With r2SCAN meta-GGA, we obtain for ZrCo2Cu [P4/mmm] a formation energy from the elements of -0.03 eV atom⁻¹.

With r2SCAN meta-GGA, we obtain for LaZn3P3 [P63/m] a formation energy from the elements of -0.73 eV atom⁻¹.

Calculations on Fe3Ni2Pd3 [Pmmm] with r2SCAN meta-GGA yield a formation energy from the elements of -0.10 eV atom⁻¹.

Calculations on TaMnSi [Amm2] with r2SCAN meta-GGA yield a formation energy from the elements of -0.56 eV atom⁻¹.